DFT results

We ran TASK on H_i near the a-Y2O3/a-SiO2 interface (3.9 Å from interface 1 in a-SiO2, bonded to 1 O for q = +1 and to 1 Si for q = -1) (remark: one site in one model; its depth differs with its charge; the same calculation in HSE06 missed its lab check) and found that its (+1/-1) charge transition level above the a-Y2O3 VBM is 2.64 eV.